Calculated properties

Q: What does HSE06@PBE give for KNbS3 in R3m (+1.5% uniaxial strain along [0001])?
A: The calculated energy band gap is 1.49 eV.

Q: What does PBEsol give for In3Ga3As4Sb2 in P3m1?
A: The unit cell dimension a is 4.259 Å, the unit-cell edge length c is 20.95 Å, the mass per unit volume is 5.535 g/cm³ and the mean NN distance is 2.575 Å.

Task: estimate the PBEsol result for YAg₃B in Pm-3m (cell parameters taken from YRh₃B).
Answer: mean NN distance 2.247 Å and mean distance between the silver site and the 2 closest atoms 2.075 Å

Task: estimate the PBE result for InGaNSb in R3m.
Answer: mass per unit volume 5.913 g/cm³, mean NN distance 2.212 Å, unit cell dimension a 3.946 Å, unit-cell edge length c 20.01 Å and mean distance between the nitrogen site and the 4 closest atoms 2.248 Å

Task: estimate the r2SCAN result for a sheet of ScSnSbS₄ (remark: doubtful).
Answer: CBM depth below vacuum 4.20 eV

Task: estimate the PBEsol result for K₃AgCr₂O₈ in P-3m1.
Answer: conduction-band effective mass 2.48 m_e

Task: estimate the PBEsol result for CaCuSnO₄ in I4mm (1.5 GPa).
Answer: DOS within ~0.2 eV of E_F 0.105 states/eV per atom

Q: What does SevenNet-0 (machine-learned potential) give for TiNbCo₆ in P4/mmm (uniaxially strained by -2% along [001])?
A: The elastic strain energy is 1.179 meV per atom and the uniaxial stress σ (positive in tension) is -1.550 GPa.